First-principles data

With HISS, we obtain for an O vacancy with added N near the interface of amorphous Al2O3 on amorphous InGa3Zn2O8 (1.1 Å into the amorphous InGa3Zn2O8 from interface 1) (remark: one site in one model; shallow levels aren't counted; includes a wider rearrangement of the stack; its depth differs with its charge) a stable charge state at the a-InGa3Zn2O8 VBM of 4 e and a q(EF = E_CBM), a-InGa3Zn2O8 of -1 e.

With TASK, we obtain for missing O atom with 2 H atoms added, near the boundary of amorphous HfO2 on amorphous InGa3Zn2O8 (1.0 Å into the amorphous HfO2 from interface 1) (remark: one site in one model; shallow levels aren't counted; the passivant doesn't stay bonded at the defect; includes a wider rearrangement of the stack) a stable charge state at the a-InGa3Zn2O8 VBM of 4 e and a q(EF = E_CBM), a-InGa3Zn2O8 of 2 e.